Relaxed structures from a DFT study of an adlayer of OH on Al/Cu-terminated θ-CuAl2(101)

They can include metastable forms and reference structures, such as a clean host or a free molecule. Learned potentials proposed many of the starting structures, and made any amorphous part.

A slab (Al48Cu24H9O9), relaxed in rev-vdW-DF2 with the first 30 atoms held:
90
Lattice="12.0884 0 0 -3.0221 11.6434 0 0 0 22.5" pbc="T T F"
Al 3.979 2.763 6
Al 10.023 2.763 6
Al 0.957 6.644 6
Al 7.001 6.644 6
Al -2.065 10.525 6
Al 3.979 10.525 6
Cu 0 1.254 6.348
Cu 6.044 1.254 6.348
Cu 3.022 5.135 6.348
Cu 9.066 5.135 6.348
Cu 0 9.016 6.348
Cu 6.044 9.016 6.348
Al 0.957 3.626 6.696
Al 7.001 3.626 6.696
Al 3.979 7.507 6.696
Al 10.023 7.507 6.696
Al 0.957 11.388 6.696
Al 7.001 11.388 6.696
Al 2.065 1.235 7.896
Al 8.11 1.235 7.896
Al -0.957 5.116 7.896
Al 5.088 5.116 7.896
Al 2.065 8.997 7.896
Al 8.11 8.997 7.896
Cu 3.022 3.607 8.244
Cu 9.066 3.607 8.244
Cu 0 7.488 8.244
Cu 6.044 7.488 8.244
Cu 3.022 11.369 8.244
Cu 9.066 11.369 8.244
Al 5.091 2.131 8.647
Al 11.1 2.112 8.609
Al 2.052 5.982 8.631
Al 8.065 5.972 8.622
Al -1.007 9.851 8.56
Al 5.039 9.863 8.555
Al 9.991 7.515 9.725
Al 0.985 11.335 9.656
Al 7.015 11.359 9.692
Al 0.929 3.658 9.753
Al 3.976 7.508 9.807
Al 6.982 3.682 9.885
Cu 2.92 2.06 10.207
Cu 8.959 2.109 10.258
Cu -0.082 6.046 10.259
Cu 6.018 6.073 10.343
Al 0.905 8.402 10.309
Al 6.854 8.511 10.313
Cu 9.103 9.826 10.29
Cu 3.083 9.854 10.278
Al 0.977 0.485 10.45
Al 3.891 4.446 10.437
Al 10.043 4.451 10.398
Al 7.026 0.534 10.465
Al 11.073 2 11.546
Al 5.022 1.971 11.578
Al 2.007 5.866 11.672
Cu 3.12 0.29 11.896
Al 8.063 5.728 11.861
Cu 8.618 8.108 11.93
Cu 9.168 0.346 11.961
Cu -0.014 4.304 12.027
Cu 5.762 4.272 12.03
Cu 2.623 8.212 11.987
Al -1.372 6.859 12.339
Al 1.536 2.443 12.401
Al 4.672 6.884 12.438
Al -1.38 10.044 12.398
Al 4.698 10.049 12.422
Al 7.779 2.791 12.491
Al 1.989 10.64 12.538
Al 7.97 10.553 12.536
O -0.673 8.445 13.086
O 8.402 4.407 13.212
H 0.325 8.482 13.159
O 5.348 8.474 13.19
H 6.333 8.482 13.335
H 9.304 4.565 13.594
O -1.141 5.545 13.566
O 5.207 5.609 13.582
O -2.597 10.794 13.61
O 3.504 10.869 13.614
H 0.722 0.063 13.909
H 6.86 0.144 13.859
O 7.721 1.638 13.855
O 1.572 1.665 14.011
H 4.632 5.271 14.288
H 2.444 1.433 14.377
H -0.657 5.721 14.39
H 8.271 1.803 14.638

A slab (Al48Cu24H9O9), relaxed in rev-vdW-DF2 with the first 30 atoms held:
90
Lattice="12.0884 0 0 -3.0221 11.6434 0 0 0 22.5" pbc="T T F"
Al 3.979 2.763 6
Al 10.023 2.763 6
Al 0.957 6.644 6
Al 7.001 6.644 6
Al -2.065 10.525 6
Al 3.979 10.525 6
Cu 0 1.254 6.348
Cu 6.044 1.254 6.348
Cu 3.022 5.135 6.348
Cu 9.066 5.135 6.348
Cu 0 9.016 6.348
Cu 6.044 9.016 6.348
Al 0.957 3.626 6.696
Al 7.001 3.626 6.696
Al 3.979 7.507 6.696
Al 10.023 7.507 6.696
Al 0.957 11.388 6.696
Al 7.001 11.388 6.696
Al 2.065 1.235 7.896
Al 8.11 1.235 7.896
Al -0.957 5.116 7.896
Al 5.088 5.116 7.896
Al 2.065 8.997 7.896
Al 8.11 8.997 7.896
Cu 3.022 3.607 8.244
Cu 9.066 3.607 8.244
Cu 0 7.488 8.244
Cu 6.044 7.488 8.244
Cu 3.022 11.369 8.244
Cu 9.066 11.369 8.244
Al 11.05 2.069 8.604
Al 8.066 5.928 8.579
Al 2.007 5.998 8.558
Al -0.992 9.864 8.58
Al 5.027 9.912 8.559
Al 5.066 2.116 8.655
Al 4.053 7.596 9.541
Al 0.901 3.603 9.738
Al 10.037 7.45 9.72
Al 7.003 11.339 9.667
Al 0.937 11.417 9.712
Al 6.994 3.629 9.829
Cu 9.075 9.817 10.225
Cu 8.921 2.033 10.288
Cu 2.909 2.209 10.302
Cu 0.043 5.988 10.304
Cu 6.002 5.98 10.266
Cu 2.879 9.69 10.266
Al 9.9 4.452 10.393
Al 3.745 4.635 10.352
Al 7.178 8.176 10.375
Al 7.002 0.375 10.495
Al 0.99 0.513 10.459
Al 0.604 8.495 10.514
Cu 2.408 6.783 11.012
Al 10.995 1.828 11.646
Al 5.067 1.875 11.596
Al 8.078 5.822 11.794
Cu 9.075 0.107 11.946
Cu -0.353 4.136 11.9
Cu 5.619 4.202 11.89
Cu 3.015 0.527 12.04
Cu 8.997 8.115 12.012
Al 4.475 6.66 12.244
Al -1.242 9.922 12.19
Al 4.414 9.954 12.283
Al 1.547 10.425 12.26
Al -1.24 6.622 12.408
Al 7.683 2.768 12.485
Al 8.157 10.675 12.456
Al 1.629 2.837 12.559
Al 1.368 5.649 12.769
O 5.086 8.314 12.895
H 6.065 8.361 13.026
O 7.918 4.551 13.185
O 2.935 10.098 13.478
O -2.402 10.701 13.532
O 2.291 4.285 13.613
O 4.718 5.496 13.61
O 1.816 1.484 13.75
H 3.254 4.506 13.765
O 0.146 6.655 13.764
H -2.065 11.597 13.822
O 7.928 1.997 14.037
H 8.496 4.589 13.974
H 8.348 1.119 14.059
H 0.382 7.508 14.181
H 5.399 5.612 14.293
H 2.997 10.622 14.298
H 2.356 1.684 14.535

A slab (Al48Cu24H9O9), relaxed in rev-vdW-DF2 with the first 30 atoms held:
90
Lattice="12.0884 0 0 -3.0221 11.6434 0 0 0 22.5" pbc="T T F"
Al 3.979 2.763 6
Al 10.023 2.763 6
Al 0.957 6.644 6
Al 7.001 6.644 6
Al -2.065 10.525 6
Al 3.979 10.525 6
Cu 0 1.254 6.348
Cu 6.044 1.254 6.348
Cu 3.022 5.135 6.348
Cu 9.066 5.135 6.348
Cu 0 9.016 6.348
Cu 6.044 9.016 6.348
Al 0.957 3.626 6.696
Al 7.001 3.626 6.696
Al 3.979 7.507 6.696
Al 10.023 7.507 6.696
Al 0.957 11.388 6.696
Al 7.001 11.388 6.696
Al 2.065 1.235 7.896
Al 8.11 1.235 7.896
Al -0.957 5.116 7.896
Al 5.088 5.116 7.896
Al 2.065 8.997 7.896
Al 8.11 8.997 7.896
Cu 3.022 3.607 8.244
Cu 9.066 3.607 8.244
Cu 0 7.488 8.244
Cu 6.044 7.488 8.244
Cu 3.022 11.369 8.244
Cu 9.066 11.369 8.244
Al 5.019 9.871 8.529
Al 5.104 2.139 8.642
Al 11.117 2.126 8.637
Al 2.023 5.98 8.619
Al 8.068 5.986 8.618
Al -0.998 9.886 8.554
Al 3.971 7.506 9.75
Al 10.024 7.502 9.704
Al 0.959 11.393 9.745
Al 7.016 11.393 9.651
Al 0.958 3.668 9.838
Al 6.986 3.696 9.894
Cu 2.929 2.062 10.161
Cu 8.964 2.106 10.28
Al 0.753 8.569 10.302
Al 6.736 8.639 10.304
Cu 3.062 9.819 10.3
Cu 9.119 9.806 10.277
Al 3.876 4.501 10.386
Al 9.978 4.497 10.368
Cu -0.003 6.094 10.368
Cu 6.047 6.133 10.36
Al 0.963 0.497 10.487
Al 6.988 0.531 10.479
Al 11.104 1.924 11.64
Al 4.995 1.993 11.591
Cu 8.514 7.991 11.816
Cu 9.129 0.331 11.934
Al 2.017 5.643 11.933
Al 8.038 5.611 11.923
Cu 2.488 8.06 11.908
Cu -0.265 4.244 11.989
Cu 5.74 4.301 11.998
Cu 3.007 0.481 12.078
Al 1.717 2.621 12.432
Al -1.446 6.855 12.36
Al 4.6 6.851 12.405
Al 4.64 10.049 12.409
Al -1.386 10.115 12.408
Al 7.878 10.471 12.399
Al 1.906 10.703 12.421
Al 7.71 2.677 12.535
O -0.775 8.469 13.099
H 0.221 8.47 13.145
O 5.21 8.442 13.201
O 8.333 4.297 13.277
O 2.217 4.303 13.364
H 6.184 8.444 13.382
O 5.037 5.547 13.573
O 9.319 10.567 13.618
O 3.38 10.805 13.57
H 9.234 4.442 13.662
O -1.231 5.603 13.654
H 6.708 0.078 13.869
O 7.458 1.618 13.954
H 4.285 5.071 13.973
H -2.616 11.403 14.103
H 1.681 4.419 14.175
H -0.89 5.873 14.523
H 7.559 2.016 14.834

A slab (Al48Cu24H9O9), relaxed in rev-vdW-DF2 with the first 30 atoms held:
90
Lattice="12.0884 0 0 -3.0221 11.6434 0 0 0 22.5" pbc="T T F"
Al 3.979 2.763 6
Al 10.023 2.763 6
Al 0.957 6.644 6
Al 7.001 6.644 6
Al -2.065 10.525 6
Al 3.979 10.525 6
Cu 0 1.254 6.348
Cu 6.044 1.254 6.348
Cu 3.022 5.135 6.348
Cu 9.066 5.135 6.348
Cu 0 9.016 6.348
Cu 6.044 9.016 6.348
Al 0.957 3.626 6.696
Al 7.001 3.626 6.696
Al 3.979 7.507 6.696
Al 10.023 7.507 6.696
Al 0.957 11.388 6.696
Al 7.001 11.388 6.696
Al 2.065 1.235 7.896
Al 8.11 1.235 7.896
Al -0.957 5.116 7.896
Al 5.088 5.116 7.896
Al 2.065 8.997 7.896
Al 8.11 8.997 7.896
Cu 3.022 3.607 8.244
Cu 9.066 3.607 8.244
Cu 0 7.488 8.244
Cu 6.044 7.488 8.244
Cu 3.022 11.369 8.244
Cu 9.066 11.369 8.244
Al 5.076 2.117 8.64
Al 11.097 2.098 8.636
Al 8.054 5.94 8.562
Al 2.046 6.01 8.577
Al -1.002 9.87 8.575
Al 5.044 9.867 8.561
Al 3.992 7.503 9.683
Al 10.026 7.478 9.696
Al 6.974 11.344 9.686
Al 0.968 11.379 9.735
Al 0.953 3.66 9.751
Al 7 3.655 9.854
Cu 2.991 9.805 10.226
Cu 9.041 9.838 10.234
Cu 8.985 2.091 10.271
Cu 2.936 2.158 10.268
Cu 0.072 6.032 10.293
Cu 6.015 6.001 10.304
Al 3.861 4.544 10.358
Al 9.905 4.514 10.357
Al 7.188 8.174 10.359
Al 7.1 0.444 10.45
Al 1.012 0.506 10.455
Al 0.605 8.538 10.482
Al 5.107 1.968 11.526
Al 11.092 1.938 11.625
Cu 2.659 8.007 11.762
Cu -0.33 4.248 11.872
Al 8.106 5.765 11.888
Cu 9.165 0.292 12.011
Cu 3.162 0.431 11.989
Cu 5.696 4.281 12.01
Cu 8.995 8.125 12.014
Al -1.197 9.919 12.168
Al 4.605 10.007 12.285
Al 7.676 2.723 12.443
Al 1.692 2.878 12.408
Al -1.2 6.708 12.396
Al 4.696 6.854 12.351
Al 1.536 6.043 12.496
Al 1.781 10.377 12.481
Al 8.225 10.767 12.452
O 5.419 8.473 12.973
O 8.269 4.348 13.216
H 6.387 8.541 13.174
O 2.163 4.494 13.444
O 3.346 10.638 13.526
O -2.316 10.763 13.511
H 9.191 4.355 13.564
O 5.039 5.593 13.581
O 1.927 1.643 13.709
O 0.197 6.684 13.702
H 1.066 0.004 13.798
O 7.733 1.506 13.758
H 3.614 11.55 13.82
H 4.253 5.171 13.973
H 0.406 7.524 14.16
H 2.654 1.765 14.344
H 1.735 4.432 14.323
H 8.258 1.69 14.555

A slab (Al48Cu24H12O12), relaxed in rev-vdW-DF2 with the first 30 atoms held:
96
Lattice="12.0884 0 0 -3.0221 11.6434 0 0 0 22.5" pbc="T T F"
Al 3.979 2.763 6
Al 10.023 2.763 6
Al 0.957 6.644 6
Al 7.001 6.644 6
Al -2.065 10.525 6
Al 3.979 10.525 6
Cu 0 1.254 6.348
Cu 6.044 1.254 6.348
Cu 3.022 5.135 6.348
Cu 9.066 5.135 6.348
Cu 0 9.016 6.348
Cu 6.044 9.016 6.348
Al 0.957 3.626 6.696
Al 7.001 3.626 6.696
Al 3.979 7.507 6.696
Al 10.023 7.507 6.696
Al 0.957 11.388 6.696
Al 7.001 11.388 6.696
Al 2.065 1.235 7.896
Al 8.11 1.235 7.896
Al -0.957 5.116 7.896
Al 5.088 5.116 7.896
Al 2.065 8.997 7.896
Al 8.11 8.997 7.896
Cu 3.022 3.607 8.244
Cu 9.066 3.607 8.244
Cu 0 7.488 8.244
Cu 6.044 7.488 8.244
Cu 3.022 11.369 8.244
Cu 9.066 11.369 8.244
Al -0.963 9.822 8.544
Al 5.031 2.036 8.554
Al 11.126 2.114 8.571
Al 8.078 5.941 8.557
Al 2.091 5.99 8.571
Al 5.115 9.916 8.619
Al 0.949 3.637 9.737
Al 7.047 3.563 9.678
Al 10.066 7.437 9.735
Al 4.034 7.495 9.775
Al 1.003 11.318 9.776
Al 7.089 11.379 9.767
Cu 2.868 2.091 10.237
Cu 9.084 2.087 10.244
Cu 0.046 5.996 10.224
Al 1.204 0.24 10.326
Al 10.043 4.404 10.333
Al 7.226 8.007 10.336
Al 1.122 8.226 10.339
Cu 9.067 9.768 10.259
Cu 3.109 9.881 10.251
Al 4.233 4.157 10.352
Cu 6 5.87 10.373
Al 6.919 0.638 10.462
Al 4.888 1.855 11.726
Cu 8.929 0.299 11.82
Cu -0.182 4.272 11.839
Cu 9.016 8.021 11.926
Cu 2.92 8.187 11.911
Cu 2.946 0.37 11.954
Cu 6.186 3.976 11.959
Al 10.461 2.358 12.399
Al 1.421 6.249 12.422
Al 4.372 6.294 12.432
Al 7.386 10.069 12.434
Al 1.328 2.395 12.477
Al 7.506 6.067 12.548
Al -1.572 10.022 12.489
Al 10.441 6.192 12.633
Al 4.41 10.126 12.607
Al 1.468 10.258 12.681
Al 7.487 2.109 12.934
O 2.912 5.416 13.216
O -0.182 1.558 13.256
O 5.949 9.356 13.44
H 11.916 0.591 13.488
H 2.812 4.435 13.508
O -0.073 9.432 13.49
O 8.972 5.479 13.628
O 5.883 6.556 13.63
O 8.912 10.516 13.595
O -0.052 6.666 13.698
H 5.933 8.391 13.666
H -0.037 8.466 13.725
O 2.98 10.623 13.727
O 9.168 2.728 13.757
H 9.002 4.505 13.829
O 2.341 2.97 13.851
H 3.15 11.544 14.135
O 6.801 1.385 14.45
H 5.811 6.194 14.535
H 8.869 10.186 14.514
H 9.279 2.314 14.636
H 0.011 6.285 14.596
H 1.924 2.914 14.727
H 6.066 1.913 14.807

A slab (Al48Cu24H12O12), relaxed in rev-vdW-DF2 with the first 30 atoms held:
96
Lattice="12.0884 0 0 -3.0221 11.6434 0 0 0 22.5" pbc="T T F"
Al 3.979 2.763 6
Al 10.023 2.763 6
Al 0.957 6.644 6
Al 7.001 6.644 6
Al -2.065 10.525 6
Al 3.979 10.525 6
Cu 0 1.254 6.348
Cu 6.044 1.254 6.348
Cu 3.022 5.135 6.348
Cu 9.066 5.135 6.348
Cu 0 9.016 6.348
Cu 6.044 9.016 6.348
Al 0.957 3.626 6.696
Al 7.001 3.626 6.696
Al 3.979 7.507 6.696
Al 10.023 7.507 6.696
Al 0.957 11.388 6.696
Al 7.001 11.388 6.696
Al 2.065 1.235 7.896
Al 8.11 1.235 7.896
Al -0.957 5.116 7.896
Al 5.088 5.116 7.896
Al 2.065 8.997 7.896
Al 8.11 8.997 7.896
Cu 3.022 3.607 8.244
Cu 9.066 3.607 8.244
Cu 0 7.488 8.244
Cu 6.044 7.488 8.244
Cu 3.022 11.369 8.244
Cu 9.066 11.369 8.244
Al -0.954 9.832 8.545
Al 5.038 2.038 8.553
Al 11.128 2.11 8.57
Al 8.08 5.941 8.562
Al 2.092 5.988 8.575
Al 5.109 9.914 8.619
Al 0.957 3.63 9.742
Al 7.051 3.564 9.69
Al 10.065 7.444 9.735
Al 4.038 7.492 9.775
Al 1.001 11.322 9.794
Al 7.088 11.371 9.763
Cu 2.885 2.083 10.21
Cu 9.08 2.075 10.237
Cu 0.038 5.993 10.222
Al 1.195 0.267 10.335
Al 10.065 4.378 10.326
Al 7.223 8.015 10.334
Al 1.122 8.217 10.34
Cu 9.078 9.777 10.257
Cu 3.102 9.879 10.256
Al 4.236 4.154 10.353
Cu 6.007 5.868 10.375
Al 6.91 0.639 10.459
Al 4.89 1.849 11.729
Cu 8.92 0.284 11.81
Cu -0.172 4.272 11.841
Cu 9.012 8.03 11.921
Cu 2.921 8.174 11.906
Cu 2.93 0.406 11.973
Cu 6.175 3.975 11.97
Al 10.448 2.36 12.38
Al 1.42 6.232 12.427
Al 4.369 6.28 12.44
Al 7.378 10.056 12.441
Al 1.3 2.414 12.536
Al 7.5 6.077 12.545
Al -1.579 10.045 12.486
Al 10.445 6.202 12.619
Al 4.407 10.116 12.604
Al 1.46 10.283 12.661
Al 7.483 2.1 12.931
O -0.219 1.547 13.237
O 2.91 5.415 13.227
H 11.883 0.585 13.488
H 2.803 4.43 13.531
O -0.072 9.437 13.459
O 5.94 9.353 13.451
O 8.975 5.477 13.601
O 5.881 6.555 13.635
O 8.902 10.513 13.596
O 9.164 2.735 13.737
O -0.056 6.667 13.693
H 5.923 8.389 13.682
H -0.034 8.472 13.697
O 2.972 10.615 13.715
H 9.006 4.502 13.803
O 2.305 3.01 13.902
H 3.045 2.404 14.095
H 3.149 11.528 14.134
O 6.842 1.353 14.456
H 5.813 6.185 14.538
H 8.866 10.198 14.521
H 9.289 2.323 14.615
H 0.006 6.275 14.587
H 6.169 1.902 14.894

A slab (Al48Cu24H12O12), relaxed in rev-vdW-DF2 with the first 30 atoms held:
96
Lattice="12.0884 0 0 -3.0221 11.6434 0 0 0 22.5" pbc="T T F"
Al 3.979 2.763 6
Al 10.023 2.763 6
Al 0.957 6.644 6
Al 7.001 6.644 6
Al -2.065 10.525 6
Al 3.979 10.525 6
Cu 0 1.254 6.348
Cu 6.044 1.254 6.348
Cu 3.022 5.135 6.348
Cu 9.066 5.135 6.348
Cu 0 9.016 6.348
Cu 6.044 9.016 6.348
Al 0.957 3.626 6.696
Al 7.001 3.626 6.696
Al 3.979 7.507 6.696
Al 10.023 7.507 6.696
Al 0.957 11.388 6.696
Al 7.001 11.388 6.696
Al 2.065 1.235 7.896
Al 8.11 1.235 7.896
Al -0.957 5.116 7.896
Al 5.088 5.116 7.896
Al 2.065 8.997 7.896
Al 8.11 8.997 7.896
Cu 3.022 3.607 8.244
Cu 9.066 3.607 8.244
Cu 0 7.488 8.244
Cu 6.044 7.488 8.244
Cu 3.022 11.369 8.244
Cu 9.066 11.369 8.244
Al 11.11 2.061 8.528
Al 2.045 5.95 8.542
Al -0.941 9.853 8.545
Al 5.093 2.088 8.62
Al 8.032 5.92 8.584
Al 5.043 9.857 8.625
Al 0.938 3.612 9.675
Al 4.051 7.422 9.744
Al 10.017 7.477 9.675
Al 7.062 11.326 9.692
Al 1.033 11.282 9.789
Al 7.072 3.583 9.886
Cu 9.061 2.012 10.227
Cu 2.889 2.149 10.236
Cu -0.096 5.988 10.21
Cu 9.113 9.839 10.208
Al 1.23 0.311 10.332
Al 10.265 4.141 10.307
Al 1.287 8.019 10.34
Al 7.214 8.098 10.32
Al 4.115 4.319 10.37
Cu 6.041 5.908 10.442
Cu 3.063 9.748 10.379
Al 6.981 0.475 10.453
Al 4.992 1.87 11.551
Cu 9.013 0.219 11.794
Cu 2.995 0.458 11.942
Cu -0.031 4.238 11.856
Cu 9.06 8.149 11.861
Cu 3.089 7.904 12.03
Cu 6.071 4.041 12.094
Al 10.556 2.258 12.366
Al 1.405 6.116 12.374
Al -1.568 6.305 12.43
Al -1.502 10.093 12.448
Al 7.623 6.259 12.475
Al 7.482 10.082 12.521
Al 1.474 2.505 12.619
Al 4.512 9.996 12.617
Al 1.552 10.353 12.557
Al 4.649 6.243 12.734
Al 7.537 2.092 12.757
O -0.072 1.609 13.312
O 9.088 5.463 13.342
O 0.057 9.444 13.307
H 9.112 4.485 13.532
H -0.03 0.649 13.572
O 9.199 2.742 13.622
O -0.131 6.778 13.6
H 0.069 8.478 13.564
O 6.06 9.408 13.568
O 3.049 10.589 13.646
O 9.037 10.57 13.638
O 4.672 4.753 13.72
O 6.29 6.739 13.749
H 3.914 4.112 13.77
H 6.114 8.456 13.856
O 2.581 2.878 13.961
H 3.237 11.523 14.022
O 6.852 1.384 14.287
H 9.239 2.401 14.538
H 6.236 6.167 14.542
H -0.128 6.359 14.481
H 9.037 10.212 14.548
H 6.11 1.907 14.639
H 2.172 3.013 14.832

A slab (Al48Cu24H12O12), relaxed in rev-vdW-DF2 with the first 30 atoms held:
96
Lattice="12.0884 0 0 -3.0221 11.6434 0 0 0 22.5" pbc="T T F"
Al 3.979 2.763 6
Al 10.023 2.763 6
Al 0.957 6.644 6
Al 7.001 6.644 6
Al -2.065 10.525 6
Al 3.979 10.525 6
Cu 0 1.254 6.348
Cu 6.044 1.254 6.348
Cu 3.022 5.135 6.348
Cu 9.066 5.135 6.348
Cu 0 9.016 6.348
Cu 6.044 9.016 6.348
Al 0.957 3.626 6.696
Al 7.001 3.626 6.696
Al 3.979 7.507 6.696
Al 10.023 7.507 6.696
Al 0.957 11.388 6.696
Al 7.001 11.388 6.696
Al 2.065 1.235 7.896
Al 8.11 1.235 7.896
Al -0.957 5.116 7.896
Al 5.088 5.116 7.896
Al 2.065 8.997 7.896
Al 8.11 8.997 7.896
Cu 3.022 3.607 8.244
Cu 9.066 3.607 8.244
Cu 0 7.488 8.244
Cu 6.044 7.488 8.244
Cu 3.022 11.369 8.244
Cu 9.066 11.369 8.244
Al 5.113 2.137 8.582
Al 11.161 2.14 8.582
Al 2.095 6.023 8.582
Al 8.135 6.019 8.581
Al -0.932 9.899 8.582
Al 5.116 9.902 8.582
Al 7.025 3.646 9.805
Al 0.984 3.65 9.806
Al 4.007 7.53 9.809
Al 10.047 7.527 9.805
Al 0.981 11.408 9.806
Al 7.027 11.412 9.805
Cu 3.063 2.133 10.249
Cu 9.109 2.135 10.248
Cu 0.043 6.016 10.248
Cu 6.086 6.013 10.248
Cu 3.066 9.897 10.248
Cu 9.105 9.895 10.249
Al 0.905 0.625 10.333
Al 6.946 0.632 10.333
Al 3.926 4.508 10.333
Al 9.969 4.512 10.332
Al 0.903 8.393 10.333
Al 6.945 8.39 10.334
Cu 2.75 0.408 11.893
Cu 8.793 0.412 11.892
Cu -0.273 4.293 11.892
Cu 5.771 4.29 11.893
Cu 2.748 8.174 11.893
Cu 8.793 8.17 11.892
Al 4.257 2.421 12.518
Al 10.301 2.424 12.517
Al 1.233 6.304 12.519
Al 7.278 6.299 12.518
Al -1.787 10.183 12.519
Al 4.256 10.186 12.519
Al 1.145 2.387 12.557
Al 7.188 2.385 12.563
Al 4.166 6.268 12.559
Al 10.21 6.266 12.561
Al 1.144 10.146 12.563
Al 7.189 10.15 12.559
O -0.35 1.71 13.545
O 2.671 5.591 13.547
O 8.715 5.589 13.549
O 5.694 9.473 13.549
O 5.693 1.709 13.551
O -0.352 9.47 13.551
O 2.688 2.846 13.691
O 8.734 2.846 13.694
O -0.334 6.728 13.694
O 5.711 6.729 13.69
O 2.69 10.609 13.695
O 8.733 10.609 13.692
H 5.674 0.735 13.759
H 11.72 0.736 13.752
H 2.652 4.617 13.754
H 8.697 4.615 13.757
H -0.371 8.496 13.758
H 5.675 8.5 13.754
H 2.701 2.41 14.567
H 8.75 2.407 14.568
H -0.32 6.29 14.569
H 5.725 6.297 14.569
H 2.706 10.17 14.569
H 8.746 10.175 14.569

A slab (Al48Cu24H15O15), relaxed in rev-vdW-DF2 with the first 30 atoms held:
102
Lattice="12.0884 0 0 -3.0221 11.6434 0 0 0 22.5" pbc="T T F"
Al 3.979 2.763 6
Al 10.023 2.763 6
Al 0.957 6.644 6
Al 7.001 6.644 6
Al -2.065 10.525 6
Al 3.979 10.525 6
Cu 0 1.254 6.348
Cu 6.044 1.254 6.348
Cu 3.022 5.135 6.348
Cu 9.066 5.135 6.348
Cu 0 9.016 6.348
Cu 6.044 9.016 6.348
Al 0.957 3.626 6.696
Al 7.001 3.626 6.696
Al 3.979 7.507 6.696
Al 10.023 7.507 6.696
Al 0.957 11.388 6.696
Al 7.001 11.388 6.696
Al 2.065 1.235 7.896
Al 8.11 1.235 7.896
Al -0.957 5.116 7.896
Al 5.088 5.116 7.896
Al 2.065 8.997 7.896
Al 8.11 8.997 7.896
Cu 3.022 3.607 8.244
Cu 9.066 3.607 8.244
Cu 0 7.488 8.244
Cu 6.044 7.488 8.244
Cu 3.022 11.369 8.244
Cu 9.066 11.369 8.244
Al 7.967 5.928 8.436
Al 1.97 5.919 8.465
Al 5.044 9.871 8.534
Al 5.013 2.114 8.637
Al -1.003 9.885 8.581
Al 11.084 2.111 8.674
Al 10.017 7.502 9.502
Al 3.976 7.502 9.566
Al 0.977 3.666 9.679
Al 7.038 11.292 9.748
Al 6.991 3.611 9.767
Al 0.878 11.379 9.763
Cu 2.858 2.112 10.223
Cu 2.748 9.744 10.25
Cu 5.977 6.007 10.252
Al 1.257 7.835 10.346
Al 0.982 0.338 10.418
Al 6.943 0.572 10.386
Cu 9.098 2.332 10.435
Al 3.69 4.722 10.385
Al 9.508 4.957 10.392
Cu -0.189 5.877 10.385
Cu 9.104 9.673 10.403
Al 7.275 8.069 10.475
Cu -0.751 3.714 11.435
Al 4.863 9.783 11.391
Cu 8.785 0.359 11.85
Al 11.047 1.385 11.794
Cu 5.643 4.28 11.789
Al 4.64 2.186 11.9
Cu 9.315 7.572 11.858
Cu 3.225 7.802 11.907
Cu 2.876 0.412 11.961
O 6.115 1.077 11.994
O 6.438 9.005 12.084
Al 1.615 5.841 12.213
Al -1.33 9.74 12.303
Al 1.376 2.651 12.357
Al 1.492 10.265 12.392
Al 7.63 2.902 12.527
Al 7.512 5.94 12.489
H 6.084 0.343 12.723
H 6.171 8.246 12.682
Al -1.274 6.026 12.86
Al 8.075 9.853 13.03
O 10.532 0.025 13.133
Al 4.612 6.236 13.115
O 0.23 9.125 13.064
O 1.904 4.25 13.162
O 8.049 4.449 13.444
H 0.372 8.183 13.36
O 0.432 6.528 13.572
O 1.534 1.436 13.715
O 8.217 1.64 13.69
O 6.319 6.811 13.679
O -2.33 10.341 13.731
O 2.611 10.849 13.676
H 2.72 4.391 13.752
H 8.973 4.537 13.893
H 3.313 10.217 13.917
H -2.154 11.306 13.901
H 10.113 0.353 13.957
H 10.934 4.088 14.244
O 10.424 4.92 14.23
H 7.561 1.237 14.285
H 6.673 7.56 14.268
H 2.161 1.644 14.431
O 3.954 5.249 14.457
H 0.574 6.195 14.479
O 7.403 9.059 14.491
H 4.604 4.689 14.917
H 8.022 9.057 15.238
